Within HSE, the (001) surface of Ta2Mo2C3 in C2/m (15.6-Å-thick slab) is found to have a computed electronic band gap of 0.0 eV.

Sc substituting for Sn in SrSnO3 in Imma (1 in 6) was studied in GGA-PBEsol, where its unit-cell parameter a equals 5.712 Å, its lattice constant b equals 8.067 Å, its lattice constant c equals 5.765 Å, its avg. dopant–NN distance (6 neighbors) equals 2.076 Å and its per-atom volume change ΔV/V0 equals 0.353 %.

A neutral Pd vacancy (next to 3 Au, 6 Pd and 3 Zn) in Pd5Au2Zn2 in C2/m (36-atom cell) was studied in HSE, where its near-Fermi-level density of states (DOS, window half-width ≈ 0.4 eV) equals 0.300 states/eV per atom.

Within GGA-PBEsol, the (001) surface of CaLa2Ni4Ga2 in C2/m (8.0 Å film) is found to have a computed electronic band gap of 0.0 eV.